formula & method & remark & result \\
\hline
amorphous Si0.6Y0.4O1.31N0.33 on 4H-SiC & DFT (r2SCAN) & a learned potential made the glass & density ρ of the insulating film 3.56 g/cc; optical dielectric constant of the insulator 3.12 \\
As$_2$Se$_3$(010) covered by PbF$_2$(110) & r²SCAN+rVV10 with HSE06 band edges & - & valence band lineup (PbF$_2$ measured from As$_2$Se$_3$) -1.62 eV; conduction band lineup (PbF$_2$ measured from As$_2$Se$_3$) 1.85 eV \\
MgI$_2$(0001) on a GaS(0001) substrate & r²SCAN+rVV10 & - & work of separation W$_{sep}$ 0.185 J m⁻²; shortest interatomic distance across the interface 3.81 angstrom; interface dipole Δ -0.0528 eV \\
Ba$_3$As$_{14}$(010) covered by ZnSe(110), fit 2 & r²SCAN+rVV10 with HSE06 band edges & - & valence band lineup (ZnSe measured from Ba$_3$As$_{14}$) -0.131 eV; conduction band lineup (ZnSe measured from Ba$_3$As$_{14}$) 0.452 eV \\